Simulation summary

the Bethe-Salpeter equation (on r²SCAN's bands, from G0W0's gap) predicts that Sr2Sb2O7 (space group Imma) (gap: G0W0) has a calculated optical gap (first bright exciton, based on the G₀W₀ band gap) of 4.22 eV.
the Bethe-Salpeter equation (on r²SCAN's bands, from G0W0's gap) gives tetragonal Hf₃GeO₈ (space group I4̄2m) a calculated optical gap (first bright exciton, based on the G₀W₀ band gap) of 6.57 eV.